Simulation summary

compound  space group  method  result
Ga2TeS2  Cc  r²SCAN+rVV10  mean Bader charge (Ga) 1.08 e; mean Bader charge (Te) -0.39 e; mean Bader charge (S) -0.89 e
Mn₂VAl  P4/mmm  DFT (r2SCAN)  mean Bader charge (Mn) -0.46 e; mean Bader charge (V) 0.58 e; mean Bader charge (Al) 0.34 e
Sc₆Co₂Bi  Immm  DFT (r2SCAN)  mean Bader charge (Sc) 1.13 e; mean Bader charge (Co) -2.39 e; mean Bader charge (Bi) -1.98 e
ScRh₂Si₃  I4/mmm  DFT (r2SCAN)  mean Bader charge (Sc) 1.68 e; mean Bader charge (Rh) -1.57 e; mean Bader charge (Si) 0.49 e